Task: estimate the transition-state theory on rev-vdW-DF2//r²SCAN+rVV10 result for the reaction GeH3C4H9(g) → GeH2C4H9* + H* (dissociative adsorption) at neighbouring atoms of two dimers in one row (bare Ge and bare Ge) on 2×1-reconstructed clean Ge(001) (2.56 nm² cell) (remark: r2SCAN+rVV10 missed its lab check on barriers; a state with two lone dangling bonds may have a lower, spin-polarized form).
Answer: log10 k (s⁻¹) for barrier crossing from the adsorbed state, 300 °C 7.5, log10 k (s⁻¹) for barrier crossing from the adsorbed state, 400 °C 8.2 and log10 k (s⁻¹) for barrier crossing from the adsorbed state, 500 °C 8.7

Q: What does transition-state theory on r²SCAN+rVV10 give for the reaction Y-O-H* + TiCl4 → Y-O-TiCl3* + HCl (next cycle's ligand exchange; following O-H* + YCp3 → O-Y(C5H5)2* + CpH and then O-Y(C5H5)2* + H2O → O-Y(C5H5)(OH)* + CpH and then O-Y(C5H5)(OH)* + H2O → O-Y(OH)2* + CpH; the grafted Y is bonded to three O and one OH of the surface) on α-cristobalite SiO2(101) slab with 4.9 single Si–OH groups per square nanometer of surface (1.63 nm² cell) (remark: this method missed its lab check on barriers; a surface group had already gained or lost an atom, unlike in the equation; the products lie above the transition state; the starting fragment isn't quite the equation's)?
A: The log10 k for the surface reaction of the adsorbed reactant (k in s⁻¹, 100 °C) is 3.0, the log10 k for the surface reaction of the adsorbed reactant (k in s⁻¹, 200 °C) is 5.1, the log10 k for the surface reaction of the adsorbed reactant (k in s⁻¹, 300 °C) is 6.4 and the log10 k for the surface reaction of the adsorbed reactant (k in s⁻¹, 400 °C) is 7.4.

Q: What does transition-state theory on RPBE//r²SCAN+rVV10 give for the reaction MeOH → OMe* + H* (dissociative adsorption) on bare InAs(110) (1.57 nm² cell) (remark: r2SCAN+rVV10 missed its lab check on barriers)?
A: The log10 k (s⁻¹) for barrier crossing from the adsorbed state, 300 °C is 1.2 and the log10 k (s⁻¹) for barrier crossing from the adsorbed state, 400 °C is 2.9.

Q: What does transition-state theory on rev-vdW-DF2//r²SCAN+rVV10 give for the reaction OH* + H* → O* + H2(g) (elimination from an adsorbed fragment; the group's H leaves with the other site's H) at two neighbouring top atoms (In-OH and In-H) on (0001) surface of InN, hydrogen-terminated away from the reaction site (H on three top atoms in four, 1.30 nm² cell) (remark: not checked against measurements; the surface rearranged as it relaxed)?
A: The log10 of k in 1/s for the activated step at a temperature of 400 °C is 3.9, the log10 of k in 1/s for the activated step at a temperature of 550 °C is 5.5 and the log10 of k in 1/s for the activated step at a temperature of 700 °C is 6.6.

Task: estimate the transition-state theory on HSE06-D3(BJ)//r²SCAN+rVV10 result for the reaction O-H* + TiCl4 → O-TiCl3* + HCl (first ligand exchange) on Si0.5Ge0.5(100), with OH on each dimer's Si and H on its Ge, on alternate sides of the row (1.22 nm² cell) (remark: r2SCAN+rVV10 missed its lab check on barriers; one random arrangement of the alloy).
Answer: log10 k (s⁻¹) for barrier crossing from the adsorbed state, 100 °C 6.8, log10 k (s⁻¹) for barrier crossing from the adsorbed state, 200 °C 8.1, log10 k (s⁻¹) for barrier crossing from the adsorbed state, 300 °C 9.0 and log10 k (s⁻¹) for barrier crossing from the adsorbed state, 400 °C 9.6

Q: What does transition-state theory on HSE06-D3(BJ)//r²SCAN+rVV10 give for the reaction PH3(g) → PH2* + H* (dissociative adsorption; PH2 goes to the B atom and H to the Ge atom) at the two atoms of one dimer (bare Ge and bare B) on clean Ge(001)-2×1 (2.56 nm² cell) (remark: r2SCAN+rVV10 missed its lab check on barriers)?
A: The log10 k (s⁻¹) for barrier crossing from the adsorbed state, 300 °C is 5.2, the log10 k (s⁻¹) for barrier crossing from the adsorbed state, 400 °C is 6.3 and the log10 k (s⁻¹) for barrier crossing from the adsorbed state, 500 °C is 7.2.

Q: What does transition-state theory on rev-vdW-DF2//r²SCAN+rVV10 give for the reaction B(CH3)3(g) → B(CH3)2* + CH3* (dissociative adsorption; the two halves go to the two atoms of one dimer) at whichever two nearby dimer atoms give the lowest path (bare Si and bare Si) on adsorbate-free Si(001)-(2 × 1) (2.36 nm² cell) (remark: r2SCAN+rVV10 missed its lab check on barriers)?
A: The log10 k for the surface reaction of the adsorbed reactant (k in s⁻¹, 800 °C) is 10.9 and the log10 k for the surface reaction of the adsorbed reactant (k in s⁻¹, 1000 °C) is 11.0.

Q: What does transition-state theory on HSE06-D3(BJ)//r²SCAN+rVV10 give for the reaction N-H* + AlH3(NMe3) → N-AlH2(NMe3)* + H2 (first ligand exchange) on β-Si3N4(0001) terminated with 6.0 NH2 and 6.0 NH groups per nm² (1.50 nm² cell) (remark: r2SCAN+rVV10 missed its lab check on barriers)?
A: The log10 k for the surface reaction of the adsorbed reactant (k in s⁻¹, 100 °C) is -0.7, the log10 k for the surface reaction of the adsorbed reactant (k in s⁻¹, 200 °C) is 2.2, the log10 k for the surface reaction of the adsorbed reactant (k in s⁻¹, 300 °C) is 4.0 and the log10 k for the surface reaction of the adsorbed reactant (k in s⁻¹, 400 °C) is 5.4.

Task: estimate the transition-state theory on HSE06-D3(BJ)//r²SCAN+rVV10 result for the ligand transfer O* + TaF5 → O-TaF4* + F*, which hands F to a top Hf atom (originally bonded to 6 O) on clean (-111)-oriented slab of monoclinic HfO2 (1.31 nm² cell) (remark: not checked against measurements; a higher saddle may lie on the way).
Answer: log10 k (k in s⁻¹) at 150 °C, starting from the adsorbed state 3.4, log10 k (k in s⁻¹) at 250 °C, starting from the adsorbed state 5.0 and log10 k (k in s⁻¹) at 350 °C, starting from the adsorbed state 6.1

Q: What does transition-state theory on HSE06-D3(BJ)//r²SCAN+rVV10 with a CCSD(T) cluster correction give for the reaction O-H* + ZnEt2 → O-ZnEt* + C2H6 (first ligand exchange) on 4H-SiC(0001), with one OH on each top Si atom (0.98 nm² cell) (remark: r2SCAN+rVV10 missed its lab check on barriers; on the hexagonally stacked one of this polytype's two terraces)?
A: The log10 k for the surface reaction of the adsorbed reactant (k in s⁻¹, 100 °C) is 5.6, the log10 k for the surface reaction of the adsorbed reactant (k in s⁻¹, 200 °C) is 7.0, the log10 k for the surface reaction of the adsorbed reactant (k in s⁻¹, 300 °C) is 7.9 and the log10 k for the surface reaction of the adsorbed reactant (k in s⁻¹, 400 °C) is 8.5.

Q: What does transition-state theory on r²SCAN+rVV10 give for the reaction O-SiH2(NEt2)* + H2O → O-SiH2(OH)* + HNEt2 (co-reactant's ligand exchange; following O-H* + SiH2(NEt2)2 → O-SiH2(NEt2)* + HNEt2; the grafted Si is bonded to one O of the surface) on hydroxylated α-Al2O3(0001), with 15.3 bridging OH per nm² (1.37 nm² cell) (remark: this method missed its lab check on barriers; a higher saddle may lie on the way)?
A: The log10 k for the surface reaction of the adsorbed reactant (k in s⁻¹, 300 °C) is -3.5 and the log10 k for the surface reaction of the adsorbed reactant (k in s⁻¹, 400 °C) is -1.2.

Q: What does transition-state theory on HSE06-D3(BJ)//r²SCAN+rVV10 give for the reaction Te(C2H5)2(g) → TeC2H5* + C2H5* (dissociative adsorption; TeC2H5 goes to the In atom and C2H5 to the P atom) at two bonded surface atoms (bare In and bare P) on clean InP(110) (1.47 nm² cell) (remark: r2SCAN+rVV10 missed its lab check on barriers)?
A: The log10 k for the surface reaction of the adsorbed reactant (k in s⁻¹, 400 °C) is -1.3, the log10 k for the surface reaction of the adsorbed reactant (k in s⁻¹, 550 °C) is 1.5 and the log10 k for the surface reaction of the adsorbed reactant (k in s⁻¹, 700 °C) is 3.5.